compound & space group & case & functional & surface energy per unit area [J m-2] \\
\hline
CaRhIr & P4122 & (100) surface & r2SCAN & 1.71 \\
In2Te & P-3m1 & (01-11) surface & r²SCAN+rVV10 & 0.38 \\